Calculated properties

triclinic CuGaClBr₃ in P1; r2SCAN meta-GGA (remark: without LO-TO splitting); highest optical phonon frequency at Γ: 336 1/cm